Calculated properties

When the 193Ir Mössbauer spectrum of V8Cr2Ir (C2/m) is calculated with r2SCAN, the ΔE_Q(Ir) is 0.83 mm/s, the electric field gradient (EFG) V_zz at iridium nuclei is 5.22 ×10²¹ V/m² and the η_Q(Ir) is 0.43.

We ran r2SCAN with HSE06 band edges on Sn_Bi in LuBi3O6 (R-3) (under the most favorable growth conditions for the defect) and found that its energy of formation for net charge +1 with the electron chemical potential at the VBM is -1.66 eV.